Formula  Space group  System  Theory  Remark  Result
tetragonal In₂GeS  I4̄2d, tetragonal  -  HSE  -  lattice thermal conductivity along the a axis at 300 K from the Boltzmann transport equation with HSE06 7.55 W/mK; κph,b (300 K, HSE06 BTE) 7.55 W/mK; lattice part of the thermal conductivity parallel to c at 300 K (Boltzmann transport theory, HSE06 hybrid DFT) 7.13 W/mK; phonon mean-free-path at a normalised accumulated thermal conductivity of 0.5 at 300 K (Peierls–Boltzmann equation, HSE06) 116.2 nm; mean phonon thermal conductivity κph at 300 K for isotopically pure material (Boltzmann transport, HSE06) 7.49 W/mK; proportion of heat-carrying phonon scattering due to 4-phonon interactions at 300 K (Peierls-Boltzmann equation, HSE06 hybrid functional) 18.1 %
triclinic MnTaO₄  P1̄, triclinic  -  Boltzmann equation in r2SCAN+U  without scattering by spins  κ_lat anisotropy ratio (max/min) at 300 K from BTE calculations using r2SCAN with a Hubbard U correction 2.00; lowest directional κL at 300 K (r2SCAN+U, phonon BTE) 5.53 W/mK; Tr(κph)/3 at 300 K from the phonon Boltzmann equation at the r2SCAN+U level 8.51 W/mK; r2SCAN+U direction-averaged lattice thermal conductivity κL for 20 nm grains at 300 K 3.54 W/mK
cubic Ti₃Zn  Pm3̄m, cubic  -  r²SCAN  -  V/N 16.1 Å³ per atom
tetragonal Ga₂BiAs  P4̄m2, tetragonal  -  r2SCAN+rVV10  -  V/N 26.8 Å³ per atom
thortveitite-type Sc₂Ge₂O₇  -  -  HSE  -  calculated electronic band gap 6.33 eV
Sc3TaN4  P63/mmc  spin-orbit: if heavy  the bands' velocities (r2SCAN, with PBEsol's spin-orbit correction)  -  plasma frequency (r2SCAN, with any SOC correction) 1.81 eV
Ba3SrNb2O9  P-3m1  -  r²SCAN  -  electronic part of the relative permittivity at the r²SCAN level 4.23
delta-Pd2Al3  P-3m1  -  r²SCAN  -  √⟨v_F²⟩ 9.82 10⁵ m/s; plasma frequency for light polarized along a 6.29 eV; ħω_p,b 6.29 eV; c-axis plasma frequency 5.01 eV
monoclinic Co₃(P₂O₇)₂  P2₁/c, monoclinic  -  r2SCAN+U  -  V/N 11.6 Å³ per atom
tetragonal ordered InAs₀.₂₅P₀.₇₅  I4̄2m, tetragonal  -  r²SCAN  -  calculated Eg^dir 0.79 eV
CuIn2PSe2  I-4m2  -  HSE  -  calculated Eg^dir 0.81 eV; calculated band gap including spin-orbit coupling 0.75 eV; theoretical density 5.30 g cm⁻³; decomposition energy (negative if stable) 2 meV atom⁻¹
Sr(SH)Br  P63mc  -  an optimally tuned hybrid (PBE-based)  -  tuned short-range Fock exchange fraction α 41.5 %; second central moment of the Wannier function used in the tuning procedure 2.05 Å²
Ra4Al2O7  P21/c  -  r²SCAN  -  net magnetic moment μ 0.00 μ_B/atom
rhombohedral Ga₄C₃  R3̄m, rhombohedral  gap: own, wavelength: 365, period: 100, width: 30, height: 150  r2SCAN, with independent particles  -  film refractive index at 365 nm 4.05; film extinction coefficient at 365 nm 0.90
tetragonal CsAgO  I4/mmm, tetragonal  -  r²SCAN  -  ε(0) 7.0
orthorhombic TmBO₃  Ama2, orthorhombic  -  r²SCAN  -  shear modulus of elasticity 45 GPa; elastic modulus (E) 121 GPa
(107)-oriented tetragonal Ag₄Zn₃ surface  I4/mmm, tetragonal  -  r²SCAN  -  surface energy 0.94 J/m²
Mn13Ge2  P-1  -  r²SCAN  -  V/N 14.8 Å³ per atom
rhombohedral Rh₃Se₈  R3̄, rhombohedral  -  r²SCAN  -  theoretical density 7.16 g cm⁻³; decomposition energy (negative if stable) -34 meV atom⁻¹; cohesive energy Ec 3.78 eV atom⁻¹; electronic DOS g(EF) 0.27 per eV per atom
Y5Sb4S  I4/m  (310) surface  r2SCAN+rVV10  -  workfunction 3.64 eV
cubic Ca₄RhIn  F4̄3m, cubic  -  r²SCAN  -  V/N 29.3 Å³ per atom
tetragonal ordered Mg₀.₅Cd₀.₅SnP₂  I4̄, tetragonal  -  HSE06+D3  -  V/N 24.2 Å³ per atom
tetragonal MgIn₂SnAs₄  I4̄2m, tetragonal  -  DD-r2SCANH with spin-orbit coupling  -  calculated electronic band gap 0.93 eV
wurtzite-derived Mg₂PN₃  -  -  r²SCAN  -  calculated Kane parameter Ep for the transition across the lowest direct bandgap 0.09 eV
monoclinic La₆N₅  C2/m, monoclinic  -  r²SCAN  -  shear modulus of elasticity 54 GPa; elastic modulus (E) 134 GPa
Y3C2  P-3m1  -  r²SCAN  -  √⟨v_F²⟩ 2.98 10⁵ m/s; plasma frequency for light polarized along a 2.53 eV; ħω_p,b 2.53 eV; c-axis plasma frequency 1.05 eV; r2SCAN mean in-plane plasma frequency ωp,∥ 2.53 eV
(110)-oriented orthorhombic Tc₄FeAl₅ surface  Pmmm, orthorhombic  -  r²SCAN  -  surface energy 1.61 J/m²
pseudobrookite-type FeTi₂O₅  -  -  r2SCAN+U  -  r2SCAN+U BTE phonon MFP at 50% thermal conductivity accumulation at 300 K 52.3 nm; four-phonon contribution to the total scattering rate of heat-carrying phonons at 300 K (BTE, r2SCAN+U) 8.5 %; proportion of r2SCAN+U κ_lat remaining with grain-boundary scattering in 50 nm grains at 300 K 54.7 %
hexagonal Zr₂GeTe  P6₃/mmc, hexagonal  spin-orbit: if heavy  derived from the Boltzmann equation for a metal (on r2SCAN's electron-phonon coupling, with PBEsol's spin-orbit correction)  -  weight resistivity due to phonon scattering (T = 300 K) 234.6 μΩ cm g/cm³
Sc2Ni3Be  P63/mmc  (10-13) surface, no spin  r²SCAN  -  surface energy 1.94 J/m²
monoclinic Rb₄P₂Se₉  C2/c, monoclinic  -  HSE  -  calculated electronic band gap 2.38 eV
monoclinic CaLaCrVO₆  Pc, monoclinic  -  r2SCAN+U  -  net magnetic moment μ 0.00 μ_B/atom